First-principles data

formula  symmetry  method  result
Pt4Al3GaGe4  P-43m  PET-MAD-S 1.6 (machine-learned potential)  volume 17.4 Å³/atom
BiF6Ga  No. 148  HSE06+BSE  binding energy of the lowest direct exciton 1.177 eV; energy of the lowest bright exciton 5.478 eV; refractive index at 589 nm with excitons 1.761